Computed values

At the r²SCAN+rVV10 level, the band of the O-H stretch of weakly hydrogen-bonded OH bonded to Si (the lower in wavenumber of 2 such; 2 modes per cell) at the reacting site after the step O-SiMe3* + AlCl3 → O-AlCl2* + SiMe3Cl (earlier: SiMe3(NMe2) binds at O-H and loses NMe2 as HNMe2) on (101)-oriented alpha-cristobalite SiO<sub>2</sub> with 4.9 Q3 Si-OH surface sites per nm² (cell area 1.6 nm²) (remark: such values missed their lab check in r2SCAN+rVV10; the product may have lower forms; rough for a hydrogen-bonded group) shows an anharmonic frequency (Morse estimate) of 3484 1/cm.
At the r²SCAN+rVV10 level, the band of the symmetric N-H stretch of weakly hydrogen-bonded NH2 bonded to Hf and Si (mixed with the symmetric N-H stretch of weakly hydrogen-bonded NH2 bonded to Si; one mode per cell) at the reacting site after the step N-H* + HfCl4 → N-HfCl3* + HCl on amorphous Si<sub>3</sub>N<sub>4</sub> slab bearing 4.3 NH<sub>2</sub> and 4.3 NH per square nanometer of surface (cell area 1.2 nm²) (remark: such values missed their lab check in r2SCAN+rVV10; one small patch, and a learned potential made the glass; the product may have lower forms; rough for a hydrogen-bonded group) shows an anharmonic frequency (Morse estimate) of 3292 1/cm.